orthorhombic AuCrSe$_{3}$Sn in Cmcm, No. 63 was studied in r2SCAN, where its mean on site force constant (Au) equals 96 N/m, its mean on site force constant (Cr) equals 127 N/m, its mean on site force constant (Sn) equals 78 N/m and its mean on site force constant (Se) equals 113 N/m.
rhombohedral CoInO$_{6}$Sr$_{3}$ in R-3c, No. 167 was studied in r2SCAN+U, where its mean on site force constant (Sr) equals 131 N/m, its mean on site force constant (Co) equals 445 N/m, its mean on site force constant (In) equals 268 N/m and its mean on site force constant (O) equals 165 N/m.